Simulation summary

Calculations on Fe4PdNi7 in P-1, No. 2 with GGA-PBEsol yield an electronic density of states near the Fermi level (within about 0.4 eV) of 1.019 states/eV per atom, a spin polarisation of the electronic states near the Fermi level of -53.49 % and a highest spin magnetic moment among all atomic sites of 2.695 Bohr magnetons.
With BEEF-vdW, we obtain for an O_N center (site 1 of 3) in Hf2Zr4CN5 in Pmmm, No. 47 (1 in 20) an electronic density of states near the Fermi level (within about 0.4 eV) of 0.321 states/eV per atom.
Calculations on HfTi4Se8Te2 in P-3m1, No. 164 with r²SCAN-L yield an electronic density of states near the Fermi level (within about 0.4 eV) of 0.409 states/eV per atom.
Calculations on Ti6CuZn in P4/mmm, No. 123 with HSE yield an electronic density of states near the Fermi level (within about 0.4 eV) of 0.910 states/eV per atom.